Simulation summary

[LAK on r2SCAN geometries] Zn₂SnO₄ (P₄₁₂₂), with 6.25% of Zn replaced by Mo (1.5 × 10^21 cm^-3), periodically repeated neutral dopants, site with 6 O neighbors, r2SCAN lattice constants of the pristine host, no SOC (remark: the same calculation in HSE06 missed its lab check): calculated change in the band gap on doping (between the host-like band edges) = 0.094 eV
[LAK on r2SCAN geometries] rutile GeO2 (P42/mnm) with H on 2.08% of the O sites (1.5×10²¹ cm⁻³), periodic array of neutral dopants, at the undoped r2SCAN lattice, no spin-orbit coupling (remark: the same calculation in HSE06 missed its lab check): calculated change in the band gap on doping (between the host-like band edges) = 0.272 eV
[r2SCAN on r2SCAN+rVV10 geometries] HfS2 (P-3m1) with N on 5.56% of the S sites (1.7×10²¹ cm⁻³), bulk layered crystal, periodic array of neutral dopants, at the undoped r2SCAN+rVV10 lattice, no spin-orbit coupling (remark: the same calculation in HSE06 missed its lab check): calculated change in the band gap on doping (between the host-like band edges) = 0.265 eV
[HSE06 on r2SCAN geometries] InAs (space group F-43m) doped with N to 1.1×10²¹ cm⁻³ (6.25% substitution of As), neutral dopants in a periodic supercell, lattice constants fixed at the undoped r2SCAN+rVV10 values, without SOC (remark: this method missed its lab check; the doped cell's gap is inverted; the doped cell is a semimetal): calculated change in the band gap on doping (between the host-like band edges) = -0.448 eV
[r²SCAN] F-43m AlP containing 7.6×10²⁰ cm⁻³ of Se_P defects (3.12% of P sites), regularly spaced neutral dopants, constrained to the pristine r2SCAN cell, no SO coupling (remark: the same calculation in HSE06 missed its lab check): calculated change in the band gap on doping (between the host-like band edges) = 0.013 eV
[TASK on r2SCAN geometries] 3C-SiC (F-43m) with Mn on 3.12% of the C sites (1.5×10²¹ cm⁻³), periodic array of neutral dopants, at the undoped r2SCAN lattice, site symmetry m, no spin-orbit coupling (remark: not checked against measurements; another form is close in energy, and other methods may prefer it; other states lie between the host-like edges): calculated change in the band gap on doping (between the host-like band edges) = 0.423 eV
[r²SCAN] SiGe (F-43m) with Zn on 3.12% of the Ge sites (7.3×10²⁰ cm⁻³), ordered alloy, periodic array of neutral dopants, at the undoped r2SCAN lattice, no spin-orbit coupling (remark: the same calculation in HSE06 missed its lab check): calculated change in the band gap on doping (between the host-like band edges) = -0.164 eV
[LAK on r2SCAN+rVV10 geometries] O-doped 2H-MoS₂ (P63/mmc) with 1% of S sites substituted (3.7×10²⁰ cm⁻³), layered crystal in bulk form, neutral dopant superlattice, r2SCAN+rVV10 cell parameters of the undoped host, SOC excluded (remark: the same calculation in HSE06 missed its lab check): calculated change in the band gap on doping (between the host-like band edges) = 0.002 eV
[r²SCAN] F-43m AlP containing 3.8×10²⁰ cm⁻³ of Se_P defects (1.56% of P sites), regularly spaced neutral dopants, constrained to the pristine r2SCAN cell, no SO coupling (remark: the same calculation in HSE06 missed its lab check): calculated change in the band gap on doping (between the host-like band edges) = -0.005 eV
[r²SCAN] Nb-substituted In₂O₃ (Ia-3, 1.56% of In atoms replaced, dopant density 4.8×10²⁰ cm⁻³), uncharged dopants in a regular array, each next to 6 oxygen atoms, r2SCAN lattice as before doping, point symmetry 2 at the dopant, SOC ignored (remark: the same calculation in HSE06 missed its lab check): calculated change in the band gap on doping (between the host-like band edges) = 0.031 eV
[LAK on r2SCAN geometries] rutile GeO₂:Sn (P42/mnm) with Sn_Ge on 4.17% of Ge sites, 1.5×10²¹ cm⁻³, regularly spaced neutral dopants, constrained to the pristine r2SCAN cell, no SO coupling (remark: the same calculation in HSE06 missed its lab check): calculated change in the band gap on doping (between the host-like band edges) = 0.105 eV
[LAK on r2SCAN geometries] SiGe (F-43m) with Zn on 1.56% of the Si sites (3.7×10²⁰ cm⁻³), ordered alloy, periodic array of neutral dopants, at the undoped r2SCAN lattice, no spin-orbit coupling (remark: the same calculation in HSE06 missed its lab check): calculated change in the band gap on doping (between the host-like band edges) = -0.176 eV
[TASK on r2SCAN geometries] BP (F-43m) with Sn on 6.25% of the B sites (2.7×10²¹ cm⁻³), periodic array of neutral dopants, at the undoped r2SCAN lattice, no spin-orbit coupling (remark: the same calculation in HSE06 missed its lab check): calculated change in the band gap on doping (between the host-like band edges) = -0.334 eV
[r²SCAN] Si3Ge (P-4m2) with Se on 2.08% of the Si sites (7.5×10²⁰ cm⁻³), ordered alloy, periodic array of neutral dopants, site beside 2 Si and 2 Ge, at the undoped r2SCAN lattice, site symmetry mm2, no spin-orbit coupling (remark: not checked against measurements; another form is close in energy, and other methods may prefer it; its carriers are neither clearly free nor bound): calculated change in the band gap on doping (between the host-like band edges) = 0.047 eV
[TASK on r2SCAN geometries] F-43m GaSb containing 5.5×10²⁰ cm⁻³ of B_Ga defects (3.12% of Ga sites), neutral dopants in a periodic supercell, lattice constants fixed at the undoped r2SCAN+rVV10 values, without SOC (remark: the same calculation in HSE06 missed its lab check; other states lie between the host-like edges): calculated change in the band gap on doping (between the host-like band edges) = -0.089 eV
[r²SCAN] Te-doped InGaZnO₄ (R3m, 11.1% of In sites substituted, 1.4×10²¹ cm⁻³), layered Ga/Zn ordering, periodically repeated neutral impurities of Cs symmetry, r2SCAN lattice of the pure host crystal, spin-orbit coupling not included (remark: the same calculation in HSE06 missed its lab check; another form is close in energy, and other methods may prefer it): calculated change in the band gap on doping (between the host-like band edges) = 0.317 eV